DFT results

ZnY2GeO6 [R-3, #148] was studied in DFT (PBEsol), where its static dielectric constant κ equals 37.4.

SrTiIrGa [F-43m] was studied in DFT (PBEsol) (remark: doubtful), where its static dielectric constant κ equals 58.4.

Mg2Cd2Se2TeS [P1] was studied in DFT (r2SCAN), where its static dielectric constant κ equals 8.3.

Within DFT (PBEsol), Cs2LaBiTe4 [P2/m] is found to have a static dielectric constant κ of 20.9.

Within DFT (r2SCAN), TlHF2 [R-3m, #166] (ε = +1% along [0001], all other strain components zero) (remark: doubtful: two programs disagree under PBEsol) is found to have a static dielectric constant κ of 27.3.

GaAlN2 [R3m] (+1% biaxial strain in the (10-10) plane) was studied in DFT (PBEsol), where its static dielectric constant κ equals 9.6.

Within DFT (PBEsol), AlGaSb2O8 [P2] is found to have a static dielectric constant κ of 12.6.

Within DFT (r2SCAN), LaAsO4 [I41/amd, #141] is found to have a static dielectric constant κ of 10.5.

Within DFT (PBEsol), BiTa2K3O9 [P-3m1, #164] is found to have a static dielectric constant κ of 44.7.

rocksalt CaO (ε_biax = +1.6% in the (111) plane) was studied in DFT (LDA), where its static dielectric constant κ equals 15.8. When unstrained CaO (Fm-3m) is measured, the static permittivity is 11.8 (ceramic, at 1 MHz).

InLaF6 [Fm-3m, #225] (ε_biax = +1% in the (001) plane) was studied in DFT (r2SCAN), where its static dielectric constant κ equals 6.0.

Within DFT (r2SCAN), Y4Ca2SO7 [R3m, #160] (lattice fixed to that of Ca2In4SO7) is found to have a static dielectric constant κ of 13.1.